First-principles data

| formula | symmetry | method | shear modulus [GPa] | Young's modulus [GPa] |
|---|---|---|---|---|
| Y5SiSe5 | C2/m | r2SCAN+rVV10 | 44 | 109 |